DFT results

[RPBE//rev-vdW-DF2] cyclo[CH(O)CHCHCHCH]* → C5H5* + O* on the Rh(211) surface: activation energy from the adsorbed reactant = 0.79 eV
[DFT-r2SCAN] a-In-Zn-O (In:Zn = 5:1) containing an H_i defect, EF at CBM, ½H2 as reference state, 174-atom structure no. 3 (remark: a learned potential made the glass; the activation energy is too high, to judge by measurements; corrected for the glass's own relaxation): sum of the lowest formation energy and the long-range migration barrier, charge +1 = -0.65 eV
[ωB97M-V//ωB97X-D3(BJ)] gas-phase dissociative electron attachment e⁻ + (SiMe2O)3 → C6H17O3Si3⁻ (SMILES [CH2][Si]1(C)O[Si](C)(C)O[Si](C)(C)O1) + H, parent molecule: hexamethylcyclotrisiloxane (remark: not checked against measurements): 0 K thermochemical threshold energy = 2.97 eV
[r2SCAN+rVV10] methylated a-SiO2 slab modeling SiOCH, bearing 2.8 Si-CH3 groups and 1.4 OH groups per nm², reaction O-H* + MoCl5 → O-MoCl4* + HCl at a full inhibitor layer of (dimethylamino)trimethylsilane (bound by SiMe3(NMe2) + H* → SiC3H9* + C2H7N; 0.7 per nm²), surface cell area 1.45 nm² (remark: not checked against measurements; one patch of a glass that a learned potential made; the slab may have a lower form): TS energy relative to separated reactants = 1.60 eV, activation energy from the adsorbed state = 2.15 eV, shift of the transition-state energy by the inhibitor, inhibited less uninhibited surface, each at its best site = 1.75 eV, reaction energy from the separated reactants to the adsorbed products = 0.71 eV, overall reaction energy, separated reactants to separated products = 0.96 eV
[rev-vdW-DF2 on r2SCAN+rVV10 geometries] amorphous SiO2 with one OH group per six Si atoms (Si36O75H6 model), one Kr atom, lowest-energy site in one cell, centered 3.26 Å from the nearest atom of the pristine glass, shortest contact Kr–O 3.29 Å (remark: not checked against measurements; the glass is a bond-switching model): ΔE_sol (free gas → dissolved state, negative if exothermic) = -0.27 eV
[r2SCAN+rVV10//rev-vdW-DF2] MoO2Br2 adsorbed on Mo(110) precovered with 14.3 Zn per nm², 1.12 nm² cell (remark: the same calculation in rev-vdW-DF2 missed its lab check on clean surfaces): adsorbate binding energy (negative = attractive) = -1.82 eV
[DFT-r2SCAN] amorphous In-Ga-Zn oxide (In:Ga:Zn = 1:2:1), O atom (bonded to 1 Ga and 3 Zn; 2.79 Å from the defect) at interstitial H (charge -1; as H on metal; nearest metals Zn at 1.7 Å, Ga at 1.9 Å, Zn at 2.6 Å, Ga at 2.9 Å and In at 3.0 Å) (remark: such values missed their lab check; a learned potential made the glass; usually not the lowest form at this charge; includes a lasting rearrangement of the glass): ¹⁷O C_Q = 1.91 MHz, electric field gradient asymmetry parameter = 0.84
[DFT-r2SCAN] InAs (F-43m) at a substitutional Si doping level of 2.8×10²⁰ cm⁻³ (As-site dopant fraction x = 1.56%), charge-neutral periodic doping, cell fixed to the undoped r2SCAN+rVV10 lattice, dopant site symmetry -43m (remark: not checked against measurements): avg. NN bond length at the Si atom = 2.552 Å, Si offset from the regular lattice position = 0.00 Å, ⟨dNN⟩ of the replaced atom in the pure host = 2.634 Å
[RPBE//rev-vdW-DF2] HCO(ads) → CO(ads) + H(ads) on Si-terminated C54-phase TiSi2(111) (remark: no saddle was found on the path): activation energy along the proposed path, from the adsorbed reactant = 0.51 eV
[HSE06 on r2SCAN geometries] amorphous Ga2O3, O atom (bonded to 3 Ga; 3.45 Å from the defect) at interstitial H (charge -1; as H on metal; nearest metals Ga at 1.5 Å, Ga at 3.0 Å, Ga at 3.1 Å, Ga at 3.1 Å and Ga at 3.2 Å) (remark: such values missed their lab check; a learned potential made the glass; usually not the lowest form at this charge): ¹⁷O C_Q = 6.63 MHz
[B2GP-PLYP-D3(BJ)//ωB97X-D3(BJ)] dipolar dissociation (DD) channel e⁻ + OF2 → F⁻ + [OF]⁺ + e⁻ (gas phase) (remark: not checked against measurements): 0 K thermochemical threshold energy = 10.80 eV
[PBE0-D3(BJ)] the gas-phase reaction AlH2Cl → AlHCl + H: Al-H bond distance to the departing ligand in the reactant complex = 1.574 Å, summed Wiberg-Mayer bond order to the departing ligand = 0.90, relaxed force constant of the cleaved bond, before cleavage = 221 N/m, Bader fragment charge of the leaving ligand before dissociation = -0.72 e, electronic dissociation energy to unrelaxed fragments = 345 kJ/mol
[ωB97X-D3(BJ)] gaseous Co(CO)2(NO)⁺, doublet, cation of: dicarbonyl(nitrosyl)cobalt: cobalt–carbon distance (centre to ligand) = 1.969 Å, d(Co–N) = 1.797 Å, C–Co–C angle = 103 °, θ_min(C–Co–N) = 128 °, ∠(C–Co–N)_max = 129 °
[r2SCAN with semicore states] a-InGaZnO4 (cooling rate 270 K/ps), O atom (bonded to 2 In and 1 Ga at 1.86 to 2.15 Å), non-defective cell, melt-quench realization 1 (remark: such values missed their lab check; a learned potential made the glass): ¹⁷O C_Q = 3.77 MHz
[HSE06+rVV10 on r2SCAN+rVV10 geometries] Hf adatom on freestanding h-BN monolayer with one B vacancy and 3 O substituents on its rim, adatom binding site, substrate supercell of 71 atoms: E_HOMO − E_vac (atom side) = -3.07 eV, E_LUMO − E_vac (atom side) = -1.62 eV
[HSE06 on r2SCAN geometries] amorphous indium zinc oxide with an atomic In:Zn ratio of 1:2, In atom (bonded to 4 O; 3.23 Å from the defect) at interstitial H (charge +1; as a hydroxyl; nearest metals Zn at 2.4 Å, Zn at 2.6 Å, Zn at 2.6 Å, In at 2.7 Å and In at 2.8 Å) (remark: such values missed their lab check, which had only other elements; a learned potential made the glass): C_Q (e²qQ/h) of ¹¹⁵In = 199 MHz